bare Pt(111), ordered monolayer of the sulfonic acid C8H18O3S (R-SO3H → RSO3* + ½ H2, R = octyl), 4.28 molecules per nm², 2 per cell / rev-vdW-DF2 (remark: not checked against measurements) / work function of the uncoated surface 5.99 eV
bare Al(111) substrate, ordered monolayer of the sulfonic acid C18H38O3S (R-SO3H → RSO3* + ½ H2, R = octadecyl), coverage 4.84 molecules nm⁻², 1 per surface cell / BEEF-vdW on rev-vdW-DF2 geometries (remark: not checked against measurements) / work function of the uncoated surface 4.32 eV
bare Au(111) substrate, ordered monolayer of C6H6O (R-OH → RO* + ½ H2, R = phenyl), coverage 4.58 molecules nm⁻², 2 per surface cell / optB88-vdW on rev-vdW-DF2 geometries (remark: not checked against measurements; noisy by about 0.05 eV; without the herringbone reconstruction) / work function of the uncoated surface 5.48 eV
unmodified RuO$_{2}$ (110) surface, ordered monolayer of the alcohol C4H10O (R-OH → RO* + H*, R = butyl, H* on a surface anion), coverage 5.1 molecules nm⁻², 2 per surface cell / BEEF-vdW on rev-vdW-DF2 geometries (remark: not checked against measurements; r2SCAN+rVV10's magnetism here may be an artefact) / work function of the uncoated surface 5.78 eV
bare θ-TaN(0001), ending in Ta, ordered monolayer of the amine C4H11N (R-NH2 → RNH2*, R = butyl), 5.38 molecules per nm², 2 per cell / BEEF-vdW on rev-vdW-DF2 geometries (remark: not checked against measurements) / work function of the uncoated surface 5.25 eV
bare CoSi2(111), ending in a Si-Co-Si trilayer, ordered monolayer of the phosphonic acid C8H19O3P (R-PO(OH)2 → RPO3H* + ½ H2, R = octyl), coverage 3.28 molecules nm⁻², 2 per surface cell / BEEF-vdW on rev-vdW-DF2 geometries (remark: not checked against measurements) / work function of the uncoated surface 5.37 eV
bare Ir(111), ordered monolayer of the amine C10H6F17N (R-NH2 → RNH2*, R = 1H,1H,2H,2H-perfluorodecyl), 2.62 molecules per nm², 1 per cell / rev-vdW-DF2 (remark: not checked against measurements) / work function of the uncoated surface 5.79 eV
bare Ag(111), ordered monolayer of the thiol C11H22S (R-SH → RS* + ½ H2, R = undec-10-enyl), 4.63 molecules per nm², 1 per cell / rev-vdW-DF2 (remark: not checked against measurements) / work function of the uncoated surface 4.77 eV
bare tetragonal W2N(001), of the β-Mo2N type, ordered monolayer of the thiol C4H10S (R-SH → RS* + ½ H2, R = butyl), 3.64 molecules per nm², 2 per cell / r2SCAN+rVV10 on rev-vdW-DF2 geometries (remark: not checked against measurements) / work function of the uncoated surface 3.92 eV
bare Cu(110) substrate, ordered monolayer of the amine C18H39N (R-NH2 → RNH2*, R = octadecyl), coverage 3.72 molecules nm⁻², 1 per surface cell / r2SCAN+rVV10 on rev-vdW-DF2 geometries (remark: not checked against measurements) / work function of the uncoated surface 4.55 eV
unmodified NiAl (110) surface, ordered monolayer of the thiol C10H5F17S (R-SH → RS* + ½ H2, R = 1H,1H,2H,2H-perfluorodecyl), coverage 2.47 molecules nm⁻², 2 per surface cell / optB88-vdW on rev-vdW-DF2 geometries (remark: not checked against measurements; noisy by about 0.05 eV) / work function of the uncoated surface 4.88 eV
bare Ta(110) substrate, ordered monolayer of the carboxylic acid C7H6O2 (R-COOH → RCOO* + ½ H2, R = phenyl), coverage 5.21 molecules nm⁻², 2 per surface cell / rev-vdW-DF2 (remark: not checked against measurements) / work function of the uncoated surface 5.01 eV
bare Pd(111), ordered monolayer of the thiol C6H6S (R-SH → RS* + ½ H2, R = phenyl), 5.09 molecules per nm², 2 per cell / optB88-vdW on rev-vdW-DF2 geometries (remark: not checked against measurements; r2SCAN+rVV10's magnetism here may be an artefact; noisy by about 0.05 eV) / work function of the uncoated surface 5.59 eV
bare Ni(111) substrate, ordered monolayer of the carboxylic acid C13H10O2 (R-COOH → RCOO* + ½ H2, R = biphenyl-4-yl), coverage 4.81 molecules nm⁻², 2 per surface cell / optB88-vdW on rev-vdW-DF2 geometries (remark: not checked against measurements; noisy by about 0.05 eV) / work function of the uncoated surface 5.38 eV
bare Rh(111) substrate, ordered monolayer of the amine C18H39N (R-NH2 → RNH2*, R = octadecyl), coverage 4.6 molecules nm⁻², 2 per surface cell / optB88-vdW on rev-vdW-DF2 geometries (remark: not checked against measurements; noisy by about 0.05 eV) / work function of the uncoated surface 5.46 eV
bare W(110), ordered monolayer of the phosphonic acid C6H2F5O3P (R-PO(OH)2 → RPO3H* + ½ H2, R = pentafluorophenyl), 2.83 molecules per nm², 1 per cell / optB88-vdW on rev-vdW-DF2 geometries (remark: not checked against measurements; noisy by about 0.05 eV) / work function of the uncoated surface 5.06 eV
bare Ru(0001) substrate, ordered monolayer of the phosphonic acid C6H2F5O3P (R-PO(OH)2 → RPO3H* + ½ H2, R = pentafluorophenyl), coverage 2.65 molecules nm⁻², 1 per surface cell / optB88-vdW on rev-vdW-DF2 geometries (remark: not checked against measurements; noisy by about 0.05 eV) / work function of the uncoated surface 5.32 eV
unmodified RuAl (110) surface, ordered monolayer of the carboxylic acid C8H8O2 (R-COOH → RCOO* + ½ H2, R = benzyl), coverage 3.99 molecules nm⁻², 2 per surface cell / optB88-vdW on rev-vdW-DF2 geometries (remark: not checked against measurements; r2SCAN+rVV10's magnetism here may be an artefact; noisy by about 0.05 eV) / work function of the uncoated surface 4.92 eV